When an In_Cu center in tetragonal copper cadmium germanium selenide (1 out of 8) is calculated with r2SCAN, the substitution energy is 1.0 eV.
When a Se_Sb center (site 1 of 3) in Al6P2AsSb3 [P3m1] (1 out of 12) is calculated with SOGGA (remark: doubtful), the substitution energy is -0.8 eV.
When O substituting for N (site 2 of 8) in InAl7N8 [Pm] (1 in 16) is calculated with PBEsol, the substitution energy is -0.4 eV.
We ran r2SCAN+SOC on a Ga_Al center in Y3CuAl3Si2 [P31m] (1 out of 9) (remark: doubtful: it includes the strain energy of another functional's geometry) and found that its substitution energy is 0.0 eV.
When an As_Si center (4-fold site) in Ca2Rh4AlSi3 [C222] (1 out of 9) is calculated with r2SCAN+SOC (remark: doubtful: it includes the strain energy of another functional's geometry), the substitution energy is 0.2 eV.
When a P_Se center in rocksalt tin selenide [Fm-3m] (1 out of 16) is calculated with optB86b-vdW (remark: doubtful: it includes the strain energy of another functional's geometry), the substitution energy is 1.1 eV.
When a F_O center in Ba2ZrSnO6 [I4/mmm] (1 out of 18) is calculated with r2SCAN, the substitution energy is 1.3 eV.
When Ge-site vanadium (site 1 of 2) in germanium disulfide [Fdd2] (1 out of 12) is calculated with r2SCAN (remark: doubtful: it relaxed to a cell whose proportions differ from the given one's by over 8%), the substitution energy is -1.1 eV.